Calculated properties

Within RPBE//rev-vdW-DF2, (CH₃)₃CNH₂* dissociation to CH₃C(CH₂)(CH₃)NH₂* + H* on CO/Ir(111) with 7.8 CO species/nm² (cell cross-section 1.03 nm^2) (remark: the layer rearranges into a higher form than its reference, and a lower one may exist; the reactant is unbound in this method, so this means little) is found to have a forward barrier E_a,fwd, referenced to the adsorbed reactant of 1.52 eV.